Calculated properties

With GGA-PBEsol, we obtain for TaAu2 in Cmmm a density of states N(E) averaged over approximately EF ± 0.4 eV of 0.351 states/eV per atom, a G_VRH of 72.70 GPa, a VRH-averaged elastic modulus E of 196.3 GPa, an isotropic Poisson ratio (VRH) of 0.350, a longitudinal wave speed cL in a polycrystal of 4.077 km/s and a transverse acoustic velocity vT in polycrystalline form of 1.959 km/s.
Calculations on a neutral La vacancy (12-fold site) in La2Pt3Zn2 in P21/m (28-atom cell) with HSE06 hybrid DFT yield a density of states N(E) averaged over approximately EF ± 0.4 eV of 0.351 states/eV per atom.
Calculations on a (001)-oriented surface of SrIrSi in #198 (12.9-Å-thick slab) with HSE06 hybrid DFT (remark: doubtful: it includes the strain energy of another functional's geometry) yield a surface energy per unit area of 0.94 J m⁻².
Calculations on the neutral point defect Vac_Nb (site 1 of 2) in HfNb2WN2 in #99 (24-atom simulation cell, with respect to the elemental phases) with r2SCAN meta-GGA yield a ΔEf of 2.40 eV.
Calculations on the point defect Na_Sb in SnSb2Te4 in #166 (1/8 substitution) with HSE06 hybrid DFT yield a theoretical largest Eg near the Fermi energy of 0.594 eV and a theoretical ε(lowest unoccupied) − ε(highest occupied) of 0.000 eV.
With AM05, we obtain for the (100) surface of Mg6AuGa in I4/mmm (12.3 Å film) (remark: doubtful: it includes the strain energy of another functional's geometry) a surface energy per unit area of 0.79 J m⁻².
Calculations on Ca3Mg5C16 in #69 with r2SCAN meta-GGA yield a heat of formation of 0.10 eV atom⁻¹.
With TM, we obtain for a (001)-oriented surface of ScSeS in #12 (20.2-Å-thick slab) (remark: doubtful: it includes the strain energy of another functional's geometry) a surface energy per unit area of 0.45 J m⁻².
Calculations on ordered Mg0.4Cd0.5Hg0.1Te in #21 with HSE06 hybrid DFT yield an average volume per atom of 34.7 Å3/atom.
Calculations on the point defect Zr_Hf (site 1 of 2) in ordered Hf0.375Ti0.625N in #166 (dopant: Zr, 16.7%) with GGA-PBEsol yield a density of states N(E) averaged over approximately EF ± 0.4 eV of 0.374 states/eV per atom.
Calculations on Sc4AsSe4 in I4/m with MACE-MPA-0 (machine-learned potential) yield a lowest zone-centre optic mode frequency (negative when imaginary) of 74.54 1/cm.
Calculations on the point defect H_F in K3SeO4F in #140 (1/4 substitution) with SevenNet-0 (machine-learned potential) yield a substitution energy of 4.92 eV.
Calculations on the neutral point defect Ga_Pd in CaPtPdGa2 in #129 (30-atom simulation cell, with respect to the elemental phases) with HSE06 hybrid DFT (remark: doubtful: it includes the strain energy of another functional's geometry) yield a ΔEf of 1.39 eV.
With HSE06 hybrid DFT, we obtain for a (001)-oriented surface of lanthanum orthoantimonate in #15 (6.1-Å-thick slab) a surface energy per unit area of 1.06 J m⁻².
With r2SCAN meta-GGA, we obtain for a neutral Sb-on-Pd antisite (12-fold site) in Pd6SnSb2 in P-62m (27-atom cell) an average outward displacement of the defect's nearest neighbors of 0.081 Å and a maximum displacement of a host atom from its unrelaxed position of 0.346 Å.
Calculations on the point defect Hf_Ca in SrCaAg3 in #63 (1/6 substitution) with r2SCAN+D3(BJ) yield a density of states N(E) averaged over approximately EF ± 0.4 eV of 0.487 states/eV per atom.